DFT results

Task: estimate the PBEsol result for the solute W on the (111) surface of Cu (space group Fm-3m) (unreconstructed, with the B step (close-packed, with a triangular microfacet), on the vicinal (332) surface with terraces 11.7 Å wide, one W per 7.6 Å of step, with W in place of a top-layer Cu atom at the step's foot).
Answer: W magnetic moment 0.0 μB

Q: What does PBEsol on r²SCAN+rVV10 geometries give for a polar Pca2_1 Hf₀.₅Zr₀.₅O₂(001) slab between the (110) faces of two tantalum electrodes shorted together (8 cation layers thick, ordered alloy, bcc Ta strained to match the film, abrupt interfaces, single domain, polarization referenced to cubic fluorite) (remark: the same calculation in r2SCAN+rVV10 missed its lab check; includes any change in the interface's bonding)?
A: The switching-induced shift of the electron injection barrier (P away from minus toward the electrode) is -0.31 eV.

Task: estimate the HSE06 on r²SCAN+rVV10 geometries result for a substrate-free HfO₂ film with a thickness of 6 cation layers, cut parallel to the (010) plane of the polar Pca21 crystal (1 × 2 surface unit cell, both faces bare, polar direction [001]) (remark: this method missed its lab check; the k-mesh can miss a band edge).
Answer: mean bulk-based ionization potential (IP) of the top and bottom surfaces 8.61 eV

Q: What does rev-vdW-DF2 give for Rh(C2H4)2Cp adsorbed on Rh(111) precovered with 3.8 NH per nm² (1.57 nm² of surface per periodic cell)?
A: The shortest C–Rh bond length between adsorbate and surface is 2.17 Å, the maximum Rh–C bond distance in the adsorbate is 2.53 Å and the maximum C-C bond length within the adsorbate is 1.49 Å.

Task: estimate the HSE06 ΔSCF on r²SCAN+rVV10 geometries result for a surface O atom (bonded to Si, and to La of the adsorbate; level with the adsorbate-free surface's top heavy atom) beside the adsorbed product of the step La-O-H* + HfCl4 → La-O-HfCl3* + HCl (earlier: LaCp3 binds at O-H and loses Cp as CpH, then H2O replaces the grafted group's Cp with OH, releasing CpH (twice)) on SiO₂(101) (α-cristobalite, single SiOH: 4.9 nm⁻²) (θ = 0.61 nm⁻²) (remark: its lab check passed, but had no case like this; the product may have lower forms).
Answer: O 1s core-electron binding energy (CEBE) from the adsorbate-free substrate's vacuum level on a scale anchored to one measured line 535.87 eV and O 1s chemical shift referenced to the substrate's own O 1s line -2.08 eV

Q: What does optB88-vdW//rev-vdW-DF2 give for AlHCl* dissociation to AlH* + Cl* on the RhAl(110) surface exposing both Al and Rh (remark: the same calculation in rev-vdW-DF2 missed its lab check; a bond is so stretched that an adsorbate may be little more than its pieces)?
A: The energy barrier for the surface reaction from the adsorbed initial state is 0.75 eV.

Task: estimate the a collision-limit estimate on PBE0-D3(BJ) result for the gas-phase reaction NbMeCl4 → NbCl4 + Me (remark: not checked against measurements).
Answer: log10 of an upper bound on the high-pressure rate constant in s⁻¹ at 200 °C 0.6, log10 of an upper bound on the high-pressure rate constant in s⁻¹ at 300 °C 3.6 and log10 of an upper bound on the high-pressure rate constant in s⁻¹ at 400 °C 5.8

Task: estimate the transition-state theory on rev-vdW-DF2//r²SCAN+rVV10 result for the reaction Ru(EtCp)2 → Ru(EtCp)* + EtCp* (Ru(EtCp)2 = bis(ethylcyclopentadienyl)ruthenium) at a full inhibitor layer of 3-hexyne (bound by hexyne → C6H9* + ½ H2; 3.3 per nm²), less one molecule per cell, on clean molybdenum (110) surface (A = 1.54 nm², P = 10 Pa) (remark: not checked against measurements; a spectator ligand has slipped on or left its metal; from a constrained structure, not a true saddle; the inhibitors move aside, over an unknown barrier; the product can fall back, so it assumes a further step that takes 1 s; with estimated vibrations).
Answer: log10 of net reaction events per site per second at 150 °C, disregarding competing reactions -23.7, log10 of net reaction events per site per second at 250 °C, disregarding competing reactions -21.9 and log10 of net reaction events per site per second at 350 °C, disregarding competing reactions -20.6